Computed values

According to DFT (r2SCAN), Y<sub>4</sub>P<sub>2</sub>SeS (P2/m) has an ε″ (interband, 0.5 eV) of 2.8, an ε″ (interband, 0.75 eV) of 2.0, an ε″ (interband, 1 eV) of 6.5, an ε″ (interband, 1.25 eV) of 3.0, an ε″ (interband, 1.5 eV) of 1.5 and an ε″ (interband, 2 eV) of 0.85.

At the DFT (r2SCAN) level, Ti<sub>3</sub>AgC (Cmcm) shows an ε″ (interband, 0.5 eV) of 47, an ε″ (interband, 0.75 eV) of 47, an ε″ (interband, 1 eV) of 32, an ε″ (interband, 1.25 eV) of 31, an ε″ (interband, 1.5 eV) of 24 and an ε″ (interband, 2 eV) of 15.

At the r²SCAN+rVV10 level, CaBi (C2/m) shows an ε″ (interband, 0.5 eV) of 7.1, an ε″ (interband, 0.75 eV) of 6.2, an ε″ (interband, 1 eV) of 6.1, an ε″ (interband, 1.25 eV) of 9.5, an ε″ (interband, 1.5 eV) of 8.5 and an ε″ (interband, 2 eV) of 16.

According to DFT (r2SCAN), V<sub>5</sub>Ru<sub>6</sub>Ir (Immm) has an ε″ (interband, 3 eV) of 37 and an ε″ (interband, 5 eV) of 10.

At the DFT (r2SCAN) level, Ca<sub>2</sub>Au<sub>6</sub>Sn<sub>3</sub> (P-62m) shows an ε″ (interband, 3 eV) of 10 and an ε″ (interband, 5 eV) of 5.2.

According to DFT (r2SCAN), SrAu<sub>2</sub>Al<sub>2</sub> (I4/mmm) has an ε″ (interband, 3 eV) of 7.6 and an ε″ (interband, 5 eV) of 4.7.

At the r²SCAN+rVV10 level, TlAmS<sub>2</sub> (R-3m) shows an ε″ (interband, 0.5 eV) of 3.1, an ε″ (interband, 0.75 eV) of 5.6, an ε″ (interband, 1 eV) of 1.3, an ε″ (interband, 1.25 eV) of 1.2, an ε″ (interband, 1.5 eV) of 2.2 and an ε″ (interband, 2 eV) of 2.4.

At the DFT (r2SCAN) level, SrY<sub>2</sub>Ir<sub>2</sub> (I4/mmm) shows an ε″ (interband, 3 eV) of 11 and an ε″ (interband, 5 eV) of 8.4.

At the DFT (r2SCAN) level, LaPd<sub>6</sub>Au<sub>5</sub> (Immm) shows an ε″ (interband, 3 eV) of 13 and an ε″ (interband, 5 eV) of 6.7.

According to r²SCAN+rVV10, Y<sub>5</sub>BiTe<sub>4</sub> (I4/mmm) has an ε″ (interband, 0.5 eV) of 13, an ε″ (interband, 0.75 eV) of 4.0, an ε″ (interband, 1 eV) of 2.7, an ε″ (interband, 1.25 eV) of 2.8, an ε″ (interband, 1.5 eV) of 3.1 and an ε″ (interband, 2 eV) of 3.7.

At the DFT (r2SCAN) level, Rh2CuIn (P4/mmm) shows an ε″ (interband, 0.5 eV) of 51, an ε″ (interband, 0.75 eV) of 36, an ε″ (interband, 1 eV) of 24, an ε″ (interband, 1.25 eV) of 21, an ε″ (interband, 1.5 eV) of 18 and an ε″ (interband, 2 eV) of 20.

According to DFT (r2SCAN), SrNbO3 (P4/mbm) has an ε″ (interband, 3 eV) of 0.52 and an ε″ (interband, 5 eV) of 1.5.

According to DFT (r2SCAN), MoPd<sub>3</sub>Pt<sub>4</sub> (I4/mmm) has an ε″ (interband, 0.5 eV) of 145, an ε″ (interband, 0.75 eV) of 105, an ε″ (interband, 1 eV) of 80, an ε″ (interband, 1.25 eV) of 68, an ε″ (interband, 1.5 eV) of 52 and an ε″ (interband, 2 eV) of 26.

At the DFT (r2SCAN) level, Mg<sub>3</sub>In<sub>11</sub> (Immm) shows an ε″ (interband, 0.5 eV) of 199, an ε″ (interband, 0.75 eV) of 110, an ε″ (interband, 1 eV) of 71, an ε″ (interband, 1.25 eV) of 49, an ε″ (interband, 1.5 eV) of 37 and an ε″ (interband, 2 eV) of 20.

At the DFT (r2SCAN) level, ZnGaSn (I4mm) shows an ε″ (interband, 3 eV) of 5.1 and an ε″ (interband, 5 eV) of 1.2.

According to DFT (r2SCAN), Co<sub>7</sub>Ru (Fm-3m) has an ε″ (interband, 0.5 eV) of 92, an ε″ (interband, 0.75 eV) of 53, an ε″ (interband, 1 eV) of 42, an ε″ (interband, 1.25 eV) of 38, an ε″ (interband, 1.5 eV) of 32 and an ε″ (interband, 2 eV) of 25.

At the DFT (r2SCAN) level, BaRh<sub>6</sub>Sb<sub>4</sub> (P-6m2) shows an ε″ (interband, 3 eV) of 13 and an ε″ (interband, 5 eV) of 7.6.

According to DFT (r2SCAN), Nd2Mn3Cu9As7 (P-6) has an ε″ (interband, 0.5 eV) of 15, an ε″ (interband, 0.75 eV) of 13, an ε″ (interband, 1 eV) of 15, an ε″ (interband, 1.25 eV) of 21, an ε″ (interband, 1.5 eV) of 26 and an ε″ (interband, 2 eV) of 24.

According to DFT (r2SCAN), LiZn<sub>13</sub> (Fm-3c) has an ε″ (interband, 3 eV) of 20 and an ε″ (interband, 5 eV) of 3.1.

At the DFT (r2SCAN) level, Au<sub>3</sub>Zn<sub>5</sub> (Cmmm) shows an ε″ (interband, 0.5 eV) of 69, an ε″ (interband, 0.75 eV) of 37, an ε″ (interband, 1 eV) of 27, an ε″ (interband, 1.25 eV) of 26, an ε″ (interband, 1.5 eV) of 22 and an ε″ (interband, 2 eV) of 15.

According to DFT (r2SCAN), Ca<sub>2</sub>NiAg (Amm2) has an ε″ (interband, 3 eV) of 7.2 and an ε″ (interband, 5 eV) of 1.8.

According to DFT (r2SCAN), Ni<sub>5</sub>PdP<sub>2</sub> (Immm) has an ε″ (interband, 0.5 eV) of 71, an ε″ (interband, 0.75 eV) of 48, an ε″ (interband, 1 eV) of 30, an ε″ (interband, 1.25 eV) of 26, an ε″ (interband, 1.5 eV) of 24 and an ε″ (interband, 2 eV) of 18.

At the DFT (r2SCAN) level, YMgGa<sub>3</sub> (I-4m2) shows an ε″ (interband, 3 eV) of 21 and an ε″ (interband, 5 eV) of 6.3.

At the DFT (r2SCAN) level, La<sub>2</sub>PdAl<sub>2</sub> (C2/m) shows an ε″ (interband, 0.5 eV) of 69, an ε″ (interband, 0.75 eV) of 57, an ε″ (interband, 1 eV) of 41, an ε″ (interband, 1.25 eV) of 32, an ε″ (interband, 1.5 eV) of 26 and an ε″ (interband, 2 eV) of 22.

At the DFT (r2SCAN) level, YbAgAuSi2 (I-4m2) shows an ε″ (interband, 0.5 eV) of 72, an ε″ (interband, 0.75 eV) of 52, an ε″ (interband, 1 eV) of 19, an ε″ (interband, 1.25 eV) of 16, an ε″ (interband, 1.5 eV) of 11 and an ε″ (interband, 2 eV) of 13.

At the DFT (r2SCAN) level, SrCaAg (I4mm) shows an ε″ (interband, 3 eV) of 2.7 and an ε″ (interband, 5 eV) of 3.2.

According to DFT (r2SCAN), LT-TbTiGe has an ε″ (interband, 3 eV) of 12 and an ε″ (interband, 5 eV) of 8.4.

According to DFT (r2SCAN), Hf<sub>4</sub>RhIr<sub>3</sub> (I4/mmm) has an ε″ (interband, 0.5 eV) of 106, an ε″ (interband, 0.75 eV) of 59, an ε″ (interband, 1 eV) of 31, an ε″ (interband, 1.25 eV) of 17, an ε″ (interband, 1.5 eV) of 15 and an ε″ (interband, 2 eV) of 12.

At the DFT (r2SCAN) level, Fe<sub>4</sub>Co (I4/mmm) shows an ε″ (interband, 3 eV) of 17 and an ε″ (interband, 5 eV) of 5.7.

At the DFT (r2SCAN) level, Ca<sub>2</sub>Ir<sub>7</sub>Al<sub>12</sub> (P-6) shows an ε″ (interband, 0.5 eV) of 60, an ε″ (interband, 0.75 eV) of 34, an ε″ (interband, 1 eV) of 31, an ε″ (interband, 1.25 eV) of 31, an ε″ (interband, 1.5 eV) of 22 and an ε″ (interband, 2 eV) of 15.

At the DFT (r2SCAN) level, NbPd<sub>9</sub>Al<sub>2</sub> (P4/mmm) shows an ε″ (interband, 3 eV) of 17 and an ε″ (interband, 5 eV) of 6.2.

At the DFT (r2SCAN) level, VFe4Rh (Cmmm) shows an ε″ (interband, 0.5 eV) of 39, an ε″ (interband, 0.75 eV) of 24, an ε″ (interband, 1 eV) of 23, an ε″ (interband, 1.25 eV) of 24, an ε″ (interband, 1.5 eV) of 23 and an ε″ (interband, 2 eV) of 25.